| Crystal | Space group | Case | Functional | Remark | Result |
|---|---|---|---|---|---|
| tetragonal K2SCl4Br2 | I4/mmm | - | DFT (r2SCAN) | - | harmonic mean of the directional hole effective masses 1.349 m_0 |
| KCuBi2O2Se2 | P-4m2 | on the lattice of AgCuBi2O2Se2 | AM05 | - | harmonic mean of the directional hole effective masses 0.611 m_0 |
| Y2MnS4 | Fd-3m | +2% uniaxial strain along [001] | rSCAN | - | harmonic mean of the directional hole effective masses 0.513 m_0; largest on-site spin moment 4.372 μ_B |
| triclinic N | P-1 | at 3 gigapascals | vdW-DF-cx | doubtful | harmonic mean of the directional hole effective masses 4.447 m_0 |
| trigonal Cd5ZnS3Se3 | P3m1 | (10-10) plane strained biaxially by -2.25% | AM05 | - | harmonic mean of the directional hole effective masses 0.287 m_0 |
| monoclinic AsOFCl2 | P21/c | at 1 gigapascals | r²SCAN+D3(BJ) | doubtful | harmonic mean of the directional hole effective masses 5.273 m_0 |
| orthorhombic Li2HgGeS2Se2 | Fmm2 | - | hybrid DFT (HSE06) | doubtful | harmonic mean of the directional hole effective masses 0.582 m_0 |
| trigonal Li2ThAs2 | P-3m1 | - | r²SCAN-L | - | harmonic mean of the directional hole effective masses 0.477 m_0 |
| orthorhombic ordered Sr0.5Ca0.5HfO3 | Pmn21 | - | DFT (r2SCAN) | doubtful | harmonic mean of the directional hole effective masses 3.398 m_0 |
| orthorhombic ordered Cs1.5Rb0.5Se | Ibam | - | DFT-PBEsol | doubtful | harmonic mean of the directional hole effective masses 2.366 m_0 |
| monoclinic Y2C3N6 | C2/m | under biaxial strain of +2.4% in the (001) plane, other dimensions fixed | SCAN | doubtful | harmonic mean of the directional hole effective masses 1.624 m_0 |
| rhombohedral GaAl3BN5 | R3m | - | DFT (LDA) | - | harmonic mean of the directional hole effective masses 0.677 m_0 |
| ScAuLiAl | F-43m | - | DFT (r2SCAN) | - | harmonic mean of the directional hole effective masses 0.393 m_0; polycrystalline shear modulus in the Voigt-Reuss-Hill approximation 63.66 GPa; modulus of elasticity (Hill average) 157.4 GPa; C11 150.0 GPa; C12 74.16 GPa |
| monoclinic Ba4Zn2PNAs2 | Pm | (001) plane strained biaxially by -1% | BLYP+D3(BJ) | - | harmonic mean of the directional hole effective masses 0.270 m_0 |
| rhombohedral NaCl | R3m | (11-20) plane strained biaxially by +1.5% | PBEsol+D3 | - | harmonic mean of the directional hole effective masses 2.523 m_0 |
| orthorhombic PbCd4S3Se2 | Imm2 | - | DFT-PBEsol | - | harmonic mean of the directional hole effective masses 1.410 m_0 |
| orthorhombic BaSc4O7 | Pmmn | - | DFT-PBEsol | doubtful | harmonic mean of the directional hole effective masses 3.322 m_0 |
| orthorhombic BaSeBr | Immm | - | MS1 | - | harmonic mean of the directional hole effective masses 2.127 m_0 |
| HgBr | I4/mmm | - | r²SCAN+D3(BJ) | - | harmonic mean of the directional hole effective masses 0.763 m_0 |
| orthorhombic ordered Mg0.2Hg0.4Zn0.4Te | C222 | - | DFT (r2SCAN) | - | harmonic mean of the directional hole effective masses 0.187 m_0; ΔE vs. I-4m2 order 0.832 meV atom⁻¹ |
| tetragonal RbMg4Bi3 | P4/mmm | - | DFT-PBEsol | - | harmonic mean of the directional hole effective masses 0.352 m_0 |
| hexagonal Mg2Lu2O5 | P63/mmc | - | TASK | - | harmonic mean of the directional hole effective masses 1.788 m_0; median optical transition energy 11.78 eV |
| trigonal InSbSSe2 | P3m1 | - | optB88-vdW | - | harmonic mean of the directional hole effective masses 0.512 m_0 |
| rhombohedral CsBrF6 | R-3m | -3% uniaxial deformation along [0001] | hybrid DFT (HSE06) | doubtful | harmonic mean of the directional hole effective masses 6.710 m_0 |